Sr2ScTaS6 (P21/c)
functional: DFT (r2SCAN)
bulk over shear modulus: 1.90
longitudinal sound speed: 5.45 km/s
transverse sound speed: 3.03 km/s
mean sound speed: 3.37 km/s
Debye temperature: 355 K
minimum lattice thermal conductivity: 0.80 W/(m K)

La3CoIn3Sn2 (P-62m)
functional: DFT (r2SCAN)
remark: metallic, and in good metals electrons carry most of the heat
bulk over shear modulus: 1.52
longitudinal sound speed: 3.95 km/s
transverse sound speed: 2.34 km/s
mean sound speed: 2.59 km/s
Debye temperature: 258 K
minimum lattice thermal conductivity: 0.54 W/(m K)